At the PBEsol level, Nb₄MoCo₃ in P4/mmm shows an E_f of -0.05 eV/atom. According to PET-MAD-S 1.6 (machine-learned potential), In₄HgSeTe₂ in P2/m has an E_f of -0.34 eV/atom.